Relaxed structures from a DFT study of P on W's site at the ⟨100⟩ edge dislocation in W (Im-3m)

They can include metastable forms and reference structures, such as a clean host or a free molecule. Learned potentials proposed many of the starting structures, and made any amorphous part.

The defect in the dipole's cell (PW587), relaxed in PBEsol with the first 382 atoms held:
588
Lattice="33.445 0 0 0.0809 31.2054 2.2307 0 0 8.9226" pbc="T T T"
W 2.45 0.112 2.232
W 15.821 0.064 2.232
W 5.795 0.27 2.232
W 12.425 0.322 2.232
W 9.115 0.389 2.233
W 24.232 1.835 2.231
W 20.968 1.888 2.232
W 27.504 1.912 2.231
W 30.802 2.045 2.232
W 17.658 2.068 2.232
W 0.664 2.185 2.232
W 3.999 2.333 2.232
W 14.274 2.309 2.232
W 7.396 2.539 2.232
W 10.779 2.627 2.232
W 22.636 4.068 2.231
W 25.859 4.076 2.231
W 19.402 4.161 2.232
W 29.096 4.163 2.231
W 16.137 4.323 2.232
W 32.348 4.284 2.231
W 2.171 4.414 2.232
W 12.809 4.541 2.233
W 5.481 4.56 2.232
W 8.957 4.834 2.232
W 21.084 6.326 2.231
W 24.266 6.288 2.231
W 27.449 6.329 2.231
W 17.896 6.437 2.232
W 30.641 6.422 2.231
W 0.392 6.541 2.232
W 14.69 6.59 2.232
W 3.595 6.667 2.232
W 11.393 6.681 2.233
W 6.807 6.814 2.232
W 22.718 8.534 2.231
W 25.854 8.534 2.232
W 19.59 8.608 2.232
W 28.993 8.598 2.231
W 16.487 8.743 2.232
W 32.126 8.707 2.232
W 1.792 8.837 2.232
W 13.454 8.913 2.232
W 4.85 8.987 2.232
W 7.802 9.185 2.233
W 10.563 9.183 2.232
W 21.205 10.814 2.231
W 24.3 10.77 2.231
W 27.401 10.803 2.231
W 18.135 10.932 2.232
W 30.495 10.9 2.231
W 0.12 11.032 2.232
W 15.109 11.109 2.232
W 3.159 11.185 2.232
W 12.132 11.34 2.232
W 6.156 11.366 2.233
W 9.147 11.52 2.232
W 31.969 13.237 2.232
W 16.683 13.304 2.232
W 1.557 13.392 2.232
W 13.679 13.516 2.232
W 4.576 13.559 2.232
W 7.603 13.698 2.233
W 10.657 13.694 2.232
W 33.437 15.603 2.232
W 15.21 15.702 2.232
W 3.022 15.76 2.233
W 6.063 15.893 2.233
W 9.124 15.944 2.233
W 12.184 15.875 2.233
W 1.46 17.969 2.232
W 4.512 18.101 2.233
W 13.72 18.072 2.232
W 7.584 18.179 2.233
W 10.661 18.172 2.233
W 2.935 20.306 2.233
W 6.028 20.403 2.233
W 9.13 20.437 2.233
W 12.224 20.392 2.233
W 4.436 22.608 2.233
W 7.576 22.673 2.232
W 10.712 22.672 2.233
W 2.789 24.784 2.233
W 5.981 24.877 2.233
W 9.164 24.918 2.233
W 12.345 24.88 2.233
W 1.082 26.922 2.233
W 4.334 27.044 2.233
W 14.027 27.045 2.232
W 7.571 27.131 2.233
W 10.794 27.138 2.233
W 32.765 29.021 2.232
W 15.771 29.138 2.232
W 2.628 29.161 2.232
W 5.926 29.295 2.233
W 12.462 29.318 2.232
W 9.198 29.371 2.233
W 17.608 31.142 2.232
W 30.98 31.095 2.232
W 0.782 0.036 4.463
W 4.119 0.189 4.463
W 14.101 0.205 4.463
W 7.46 0.346 4.463
W 10.766 0.388 4.463
W 22.601 1.844 4.462
W 25.863 1.861 4.462
W 19.317 1.969 4.462
W 29.15 1.976 4.462
W 32.454 2.115 4.462
W 15.971 2.182 4.463
W 2.324 2.257 4.463
W 5.684 2.424 4.463
W 12.457 2.529 4.462
W 9.075 2.605 4.463
W 21.022 4.102 4.462
W 24.245 4.059 4.462
W 27.475 4.113 4.462
W 17.77 4.238 4.462
W 30.719 4.221 4.462
W 0.532 4.348 4.462
W 14.488 4.428 4.463
W 3.808 4.481 4.462
W 7.179 4.674 4.463
W 10.594 4.912 4.462
W 22.674 6.297 4.462
W 25.855 6.3 4.462
W 19.489 6.374 4.462
W 29.042 6.37 4.462
W 16.29 6.512 4.463
W 32.237 6.48 4.462
W 1.988 6.603 4.462
W 5.187 6.731 4.463
W 13.061 6.655 4.463
W 8.479 6.904 4.462
W 24.284 8.525 4.462
W 21.151 8.563 4.462
W 27.423 8.559 4.462
W 30.56 8.65 4.462
W 18.032 8.67 4.462
W 0.24 8.77 4.463
W 14.951 8.826 4.463
W 3.329 8.908 4.463
W 11.968 9.009 4.462
W 6.335 9.067 4.464
W 9.197 9.36 4.463
W 22.75 10.782 4.462
W 25.85 10.777 4.462
W 28.95 10.845 4.462
W 19.666 10.865 4.462
W 16.614 11.014 4.463
W 32.033 10.962 4.462
W 1.644 11.107 4.463
W 13.614 11.212 4.463
W 4.661 11.273 4.463
W 7.637 11.475 4.463
W 10.658 11.481 4.463
W 0.043 13.313 4.463
W 15.179 13.408 4.463
W 3.068 13.475 4.463
W 6.085 13.639 4.463
W 12.176 13.619 4.463
W 9.13 13.722 4.463
W 1.507 15.683 4.463
W 4.54 15.831 4.463
W 13.7 15.797 4.463
W 7.59 15.933 4.464
W 10.656 15.926 4.463
W 2.984 18.04 4.463
W 12.194 18.133 4.463
W 6.046 18.15 4.464
W 9.123 18.187 4.464
W 4.48 20.361 4.463
W 7.579 20.429 4.463
W 10.68 20.424 4.464
W 2.869 22.557 4.463
W 6.007 22.647 4.463
W 12.279 22.643 4.463
W 9.146 22.681 4.463
W 4.387 24.836 4.464
W 7.574 24.906 4.463
W 10.756 24.91 4.463
W 2.711 26.986 4.463
W 5.955 27.093 4.463
W 9.185 27.148 4.463
W 12.408 27.104 4.463
W 0.975 29.091 4.463
W 4.28 29.231 4.463
W 14.113 29.237 4.463
W 7.566 29.345 4.463
W 10.829 29.363 4.463
W 32.647 31.17 4.463
W 2.45 0.112 6.693
W 15.821 0.064 6.694
W 5.795 0.27 6.694
W 12.425 0.322 6.694
W 9.115 0.389 6.694
W 24.232 1.835 6.693
W 20.968 1.888 6.693
W 27.504 1.912 6.693
W 30.802 2.045 6.693
W 17.658 2.068 6.693
W 0.664 2.185 6.693
W 3.999 2.333 6.693
W 14.274 2.309 6.694
W 7.396 2.539 6.694
W 10.779 2.627 6.694
W 22.636 4.068 6.693
W 25.859 4.076 6.693
W 19.402 4.161 6.693
W 29.096 4.163 6.693
W 16.137 4.323 6.693
W 32.348 4.284 6.693
W 2.171 4.414 6.693
W 12.809 4.541 6.694
W 5.481 4.56 6.694
W 8.957 4.834 6.694
W 21.084 6.326 6.693
W 24.266 6.288 6.693
W 27.449 6.329 6.693
W 17.896 6.437 6.693
W 30.641 6.422 6.693
W 0.392 6.541 6.693
W 14.69 6.59 6.693
W 3.595 6.667 6.693
W 11.393 6.681 6.694
W 6.807 6.814 6.693
W 22.718 8.534 6.693
W 25.854 8.534 6.693
W 19.59 8.608 6.693
W 28.993 8.598 6.693
W 16.487 8.743 6.693
W 32.126 8.707 6.693
W 1.792 8.837 6.693
W 13.454 8.913 6.693
W 4.85 8.987 6.694
W 7.802 9.185 6.694
W 10.563 9.183 6.694
W 21.205 10.814 6.693
W 24.3 10.77 6.692
W 27.401 10.803 6.693
W 18.135 10.932 6.693
W 30.495 10.9 6.693
W 0.12 11.032 6.693
W 15.109 11.109 6.693
W 3.159 11.185 6.693
W 12.132 11.34 6.693
W 6.156 11.366 6.694
W 9.147 11.52 6.694
W 31.969 13.237 6.693
W 16.683 13.304 6.693
W 1.557 13.392 6.693
W 13.679 13.516 6.694
W 4.576 13.559 6.694
W 7.603 13.698 6.694
W 10.657 13.694 6.694
W 33.437 15.603 6.694
W 15.21 15.702 6.693
W 3.022 15.76 6.694
W 6.063 15.893 6.694
W 9.124 15.944 6.694
W 12.184 15.875 6.694
W 1.46 17.969 6.694
W 4.512 18.101 6.694
W 13.72 18.072 6.694
W 7.584 18.179 6.694
W 10.661 18.172 6.694
W 2.935 20.306 6.694
W 6.028 20.403 6.694
W 9.13 20.437 6.694
W 12.224 20.392 6.694
W 4.436 22.608 6.694
W 7.576 22.673 6.694
W 10.712 22.672 6.694
W 2.789 24.784 6.694
W 5.981 24.877 6.694
W 9.164 24.918 6.694
W 12.345 24.88 6.694
W 1.082 26.922 6.694
W 4.334 27.044 6.694
W 14.027 27.045 6.694
W 7.571 27.131 6.694
W 10.794 27.138 6.694
W 32.765 29.021 6.693
W 15.771 29.138 6.694
W 2.628 29.161 6.694
W 5.926 29.295 6.694
W 12.462 29.318 6.694
W 9.198 29.371 6.694
W 17.608 31.142 6.693
W 30.98 31.095 6.693
W 0.782 0.036 8.924
W 4.119 0.189 8.924
W 14.101 0.205 8.925
W 7.46 0.346 8.925
W 10.766 0.388 8.925
W 22.601 1.844 8.924
W 25.863 1.861 8.924
W 19.317 1.969 8.924
W 29.15 1.976 8.924
W 32.454 2.115 8.924
W 15.971 2.182 8.924
W 2.324 2.257 8.924
W 5.684 2.424 8.925
W 12.457 2.529 8.924
W 9.075 2.605 8.925
W 21.022 4.102 8.924
W 24.245 4.059 8.924
W 27.475 4.113 8.924
W 17.77 4.238 8.924
W 30.719 4.221 8.924
W 0.532 4.348 8.924
W 14.488 4.428 8.925
W 3.808 4.481 8.924
W 7.179 4.674 8.924
W 10.594 4.912 8.924
W 22.674 6.297 8.924
W 25.855 6.3 8.924
W 19.489 6.374 8.924
W 29.042 6.37 8.923
W 16.29 6.512 8.924
W 32.237 6.48 8.924
W 1.988 6.603 8.924
W 5.187 6.731 8.925
W 13.061 6.655 8.925
W 8.479 6.904 8.924
W 24.284 8.525 8.924
W 21.151 8.563 8.924
W 27.423 8.559 8.924
W 30.56 8.65 8.924
W 18.032 8.67 8.924
W 0.24 8.77 8.924
W 14.951 8.826 8.924
W 3.329 8.908 8.924
W 11.968 9.009 8.924
W 6.335 9.067 8.925
W 9.196 9.36 8.925
W 22.75 10.782 8.924
W 25.85 10.777 8.924
W 28.95 10.845 8.924
W 19.666 10.865 8.924
W 16.614 11.014 8.925
W 32.033 10.962 8.924
W 1.644 11.107 8.925
W 13.614 11.212 8.924
W 4.661 11.273 8.925
W 7.637 11.475 8.925
W 10.658 11.481 8.925
W 0.043 13.313 8.925
W 15.179 13.408 8.924
W 3.068 13.475 8.924
W 6.085 13.639 8.925
W 12.176 13.619 8.925
W 9.13 13.722 8.925
W 1.507 15.683 8.924
W 4.54 15.831 8.924
W 13.7 15.797 8.924
W 7.59 15.933 8.924
W 10.656 15.926 8.924
W 2.984 18.04 8.924
W 12.194 18.133 8.924
W 6.046 18.15 8.924
W 9.123 18.187 8.924
W 4.48 20.361 8.924
W 7.579 20.429 8.924
W 10.68 20.424 8.924
W 2.869 22.557 8.924
W 6.007 22.647 8.924
W 12.279 22.643 8.924
W 9.146 22.681 8.924
W 4.387 24.836 8.924
W 7.574 24.906 8.924
W 10.756 24.91 8.924
W 2.711 26.986 8.924
W 5.955 27.093 8.924
W 9.185 27.148 8.924
W 12.408 27.104 8.924
W 0.975 29.091 8.924
W 4.28 29.231 8.924
W 14.113 29.237 8.924
W 7.566 29.345 8.924
W 10.829 29.363 8.924
W 32.647 31.17 8.924
W 22.767 13.036 2.231
W 25.845 13.027 2.231
W 19.71 13.138 2.232
W 28.918 13.104 2.231
W 21.245 15.34 2.229
W 24.304 15.262 2.23
W 27.367 15.312 2.229
W 30.408 15.448 2.231
W 18.222 15.514 2.231
W 22.771 17.516 2.231
W 25.83 17.5 2.231
W 28.851 17.649 2.231
W 19.762 17.712 2.229
W 31.869 17.817 2.231
W 16.755 17.911 2.231
W 27.271 19.835 2.232
W 21.328 19.898 2.229
W 30.263 20.026 2.231
W 18.344 20.111 2.23
W 33.305 20.177 2.232
W 15.305 20.277 2.232
W 25.612 21.974 2.207
W 22.949 22.055 2.182
W 28.554 22.221 2.226
W 20.03 22.308 2.227
W 31.624 22.372 2.23
W 1.299 22.5 2.232
W 16.966 22.465 2.231
W 13.846 22.598 2.231
W 26.579 24.372 2.226
W 22.05 24.54 2.225
W 29.814 24.538 2.233
W 18.75 24.617 2.233
W 33.029 24.666 2.233
W 15.539 24.766 2.232
W 24.479 26.358 2.231
W 27.922 26.631 2.227
W 20.612 26.674 2.23
W 31.248 26.79 2.231
W 17.293 26.882 2.232
W 22.65 28.573 2.228
W 26.027 28.66 2.228
W 19.151 28.9 2.231
W 29.419 28.867 2.231
W 24.313 30.814 2.231
W 21.004 30.885 2.232
W 27.631 30.933 2.231
W 24.289 19.662 2.259
W 24.305 13.02 4.462
W 21.235 13.076 4.462
W 27.383 13.056 4.462
W 18.192 13.216 4.462
W 30.446 13.166 4.462
W 22.772 15.285 4.462
W 25.839 15.273 4.462
W 19.73 15.417 4.462
W 28.89 15.372 4.462
W 31.923 15.525 4.463
W 16.717 15.609 4.462
W 24.301 17.487 4.462
W 21.256 17.595 4.462
W 27.347 17.56 4.462
W 30.36 17.735 4.463
W 18.26 17.813 4.462
W 33.385 17.896 4.462
W 15.243 17.999 4.462
W 22.773 19.724 4.462
W 25.803 19.715 4.462
W 28.763 19.939 4.462
W 19.84 20.016 4.462
W 31.78 20.104 4.463
W 1.394 20.246 4.463
W 16.831 20.199 4.462
W 13.769 20.343 4.462
W 24.243 21.817 4.462
W 27.072 22.144 4.462
W 21.512 22.22 4.463
W 30.081 22.301 4.463
W 18.509 22.386 4.462
W 33.18 22.438 4.463
W 15.411 22.536 4.463
W 24.93 24.292 4.463
W 28.217 24.473 4.462
W 20.385 24.557 4.462
W 31.427 24.604 4.463
W 1.188 24.727 4.463
W 17.149 24.692 4.462
W 13.944 24.831 4.462
W 22.838 26.291 4.463
W 26.234 26.525 4.463
W 29.606 26.722 4.463
W 18.94 26.78 4.462
W 32.891 26.858 4.463
W 15.661 26.967 4.463
W 24.352 28.598 4.462
W 20.971 28.678 4.463
W 27.738 28.775 4.462
W 31.099 28.947 4.462
W 17.457 29.025 4.462
W 22.663 30.816 4.462
W 25.968 30.858 4.462
W 19.328 31.001 4.462
W 29.308 31.014 4.462
W 22.767 13.036 6.693
W 25.845 13.027 6.693
W 19.71 13.138 6.693
W 28.917 13.104 6.693
W 21.245 15.34 6.695
W 24.304 15.261 6.694
W 27.367 15.311 6.695
W 30.408 15.448 6.693
W 18.222 15.514 6.694
W 22.771 17.516 6.694
W 25.83 17.5 6.694
W 28.851 17.649 6.694
W 19.762 17.712 6.695
W 31.87 17.817 6.694
W 16.755 17.911 6.694
W 24.289 19.662 6.666
W 27.271 19.835 6.692
W 21.328 19.898 6.696
W 30.263 20.026 6.695
W 18.344 20.111 6.695
W 33.305 20.177 6.694
W 15.305 20.278 6.693
W 25.612 21.976 6.717
W 22.949 22.053 6.743
W 28.555 22.22 6.699
W 20.031 22.308 6.698
W 31.624 22.371 6.695
W 1.299 22.5 6.694
W 16.966 22.465 6.694
W 13.846 22.597 6.693
W 26.579 24.372 6.699
W 22.05 24.539 6.697
W 29.814 24.538 6.693
W 18.751 24.618 6.691
W 33.029 24.666 6.693
W 15.539 24.766 6.693
W 24.479 26.358 6.694
W 27.922 26.632 6.698
W 20.612 26.674 6.694
W 31.249 26.79 6.695
W 17.293 26.882 6.693
W 22.65 28.574 6.696
W 26.027 28.66 6.696
W 19.151 28.9 6.693
W 29.419 28.867 6.694
W 24.313 30.815 6.693
W 21.004 30.885 6.693
W 27.631 30.933 6.694
W 24.305 13.021 8.923
W 21.235 13.078 8.923
W 27.383 13.057 8.923
W 18.193 13.218 8.924
W 30.446 13.167 8.924
W 22.772 15.284 8.924
W 25.839 15.272 8.923
W 19.732 15.42 8.924
W 28.89 15.374 8.923
W 31.924 15.524 8.924
W 16.717 15.61 8.924
W 24.298 17.492 8.924
W 21.266 17.611 8.923
W 27.338 17.568 8.924
W 30.356 17.735 8.924
W 18.263 17.814 8.924
W 33.383 17.896 8.924
W 15.244 17.999 8.924
W 22.818 19.785 8.924
W 25.757 19.763 8.923
W 28.75 19.934 8.924
W 19.857 20.024 8.923
W 31.774 20.104 8.924
W 1.392 20.246 8.925
W 16.838 20.201 8.924
W 13.772 20.343 8.924
P 24.272 21.797 8.924
W 27.022 22.141 8.923
W 21.573 22.253 8.925
W 30.064 22.299 8.924
W 18.528 22.388 8.924
W 33.177 22.438 8.924
W 15.415 22.536 8.924
W 24.842 24.171 8.924
W 28.222 24.465 8.924
W 20.374 24.558 8.923
W 31.425 24.602 8.924
W 1.188 24.726 8.924
W 17.146 24.692 8.924
W 13.943 24.831 8.924
W 22.836 26.261 8.924
W 26.181 26.48 8.924
W 29.598 26.718 8.924
W 18.935 26.781 8.923
W 32.89 26.856 8.924
W 15.661 26.966 8.924
W 24.35 28.593 8.923
W 20.972 28.679 8.924
W 27.725 28.764 8.923
W 31.099 28.947 8.924
W 17.456 29.025 8.924
W 22.663 30.816 8.923
W 25.966 30.857 8.923
W 19.329 31.001 8.924
W 29.303 31.011 8.924
